With r²SCAN+rVV10, we obtain for orthorhombic ZrHCl2 (Cmcm, #63) a net spin moment of 0.00 μ_B/atom.
With r2SCAN meta-GGA, we obtain for tetragonal CaLaAgCd (P4mm, #99) a mass per unit volume of 5.98 g/cm3, an energy above the lowest-energy combination of other phases of 38 meV/atom, an atomization energy per atom of 2.81 eV per atom and a density of states at the Fermi energy of 0.72 per eV per atom.
Calculations on cubic Li3NbS4 (P-43m, #215) with r2SCAN meta-GGA yield a highest piezoelectric coupling k² for thickness-longitudinal vibration of 0.0 %, a d33,max of 1.5 pC/N, an e33,max of 0.01 C/m2, a max. clamped-film piezoelectric constant e31,f of 0.02 C/m2, a maximum piezoelectric voltage constant g33 of 43.2 mV m/N and a max. harvester FoM e31,f²/ε of 0.0 GPa.
With r²SCAN+rVV10, from the optical spectrum, we obtain for rhombohedral K2Sr2Pt (R-3m, #166) a plasma frequency ωp of the free electrons of 3.25 eV.